Simulation summary

DFT (LDA) run on Zn5S2SeTe2 (Cm), +1% equibiaxial strain in (001) finished: calculated smallest direct gap = 0.925 eV
r2SCAN+rVV10 run on ScSb (P6_3/mmc) finished: density of states within about 0.2 eV of the Fermi level = 0.189 states/eV per atom, mean Fermi velocity = 5.018 10⁵ m/s
DFT-HSE06 run on Mo2Cr3Fe (R-3m), +3% uniaxial strain along [11-20] finished: density of states within about 0.2 eV of the Fermi level = 0.710 states/eV per atom, energy relative to the unstrained cell = 6.941 meV/atom, uniaxial stress, positive in tension = 6.076 GPa
optB86b-vdW run on Be4SO3 (Amm2), +1% biaxial strain in the (001) plane finished: volume = 9.1 Å³ per atom
DFT (LDA) run on AlZnPdRh (P4mm) finished: density of states within about 0.2 eV of the Fermi level = 0.291 states/eV per atom, mean Fermi velocity = 6.107 10⁵ m/s
SevenNet-l3i5 (machine-learned potential) run on InCaGeH (P3m1) (remark: doubtful: it relaxed to a cell whose proportions differ from the given one's by over 8%) finished: volume = 21.2 Å³ per atom
DFT-r2SCAN run on WYN3 (R3c), under 2.5 GPa finished: volume = 12.1 Å³ per atom
DFT-PBEsol run on BiSeO (I4/mmm) finished: formation energy = -0.81 eV per atom
DFT-HSE06 run on AlLiRb2F6 (P-3m1), -1% equibiaxial strain in (11-20) finished: lowest optical phonon at the zone centre (negative if imaginary) = 38.06 cm⁻¹
DFT-r2SCAN run on Sn3Ge2CPb2 (R3m) finished: density of states within about 0.4 eV of the Fermi level = 0.233 states/eV per atom, shear modulus (Hill average) = 23.41 GPa, Young's modulus (Hill average) = 59.79 GPa, elastic constant C11 = 78.54 GPa, elastic constant C12 = 29.46 GPa, elastic constant C13 = 23.38 GPa
r2SCAN+rVV10 run on AgCuHgSiTe4 (I-4) (remark: doubtful: the gap is so narrow that the bands may be inverted) finished: mean electron effective mass = 0.04 electron masses
LDA (VWN) run on PtPd2 (Cmcm), -4.5% uniaxial strain along [001], other dimensions held finished: calculated band gap = 0.00 eV